First-principles data

Q: What does rev-vdW-DF2//r²SCAN+rVV10 give for the reaction O-H* + AlBr3 → O-AlBr2* + HBr (first ligand exchange) on α-cristobalite SiO2(101) with 4.9 single silanols per nm² (1.63 nm² cell) (remark: not checked against measurements)?
A: The adsorption energy before reaction (negative if bound) is -1.52 eV, the reaction energy (from the separated reactants to the separated products) is -1.16 eV, the reaction energy (from the separated reactants to the adsorbed products, before desorption) is -1.49 eV and the desorption energy of the gaseous product is 0.32 eV.

Q: What does HSE06-D3(BJ)//r²SCAN+rVV10 give for the reaction Si-H* + Ti(NMe2)4 → Si-NMe2* + TiH(NMe2)3 (ligand's swap with surface hydrogen) on Si(100)-(2×1):H (one H per dimer atom) (1.18 nm² surface cell) (remark: not checked against measurements)?
A: The adsorption energy before reaction (negative if bound) is -0.77 eV, the reaction energy (from the separated reactants to the separated products) is 0.40 eV, the reaction energy (from the separated reactants to the adsorbed products, before desorption) is -0.31 eV and the desorption energy of the gaseous product is 0.70 eV.

Q: What does r²SCAN+rVV10 give for the reaction N2H4 → NHNH2* + H* (dissociative adsorption) on Ge(100)-p(2×2) with tilted dimers and no adsorbates (surface cell area 1.28 nm²) (remark: not checked against measurements)?
A: The adsorption energy before reaction (negative if bound) is -1.44 eV, the reaction energy (from the separated reactants to the product) is -1.04 eV and the reaction energy (from the separated reactants to the product, at the best site found) is -1.47 eV.

Task: estimate the rev-vdW-DF2//r²SCAN+rVV10 result for the etch step (*N)2(*NH)SiCl + Cl2(g) → (*N)(*NH)SiCl2 + *NCl (Cl2 breaking the Si-N back bond (to *N)) on β-Si₃N₄(0001) slab whose surface carries 6.0 Cl atoms and 6.0 NH species per nm² (surface unit cell of 1.50 nm²) (remark: not checked against measurements).
Answer: adsorption energy before reaction (negative if bound) -0.16 eV and reaction energy (from the separated reactants to the product) 2.76 eV